Simulation summary

| crystal | system | method | remark | net Ru gain per ALD cycle at a substrate temperature of 100 °C [atoms/nm²] |
|---|---|---|---|---|
| thermal ALD of Ru on Ru(0001) using Ru(acac)3 and SiH(CH₃)₃ | doses: 10 Pa for 2 s then 100 Pa for 10 s, with 5 s purges, acac: acetylacetonate | a mean-field microkinetic model on optB88-vdW//rev-vdW-DF2 (worse than guessing on published processes) | this model missed its lab check; the model has no sink for the precursor's carbon, so any that stays limits growth; no growth of Ru, with solid C favoured; that may be false, as this functional puts deposition too far uphill; not yet steady | 0.00 |